Simulation summary

r2SCAN+rVV10 run on NbPd₂Se₅Y (C2/m) finished: formation energy = -0.9 eV/atom
r2SCAN+U run on Cu₃LaO₁₂Ta₂Tc₂ (Pn3̄) finished: formation energy = -2.2 eV/atom
r2SCAN+rVV10 run on CaInSb₂Tl (R3̄m) finished: formation energy = -0.5 eV/atom
r2SCAN+U run on Mg11Mn7Fe2GaRhTiGe7O40 (R3m) finished: formation energy = -2.4 eV/atom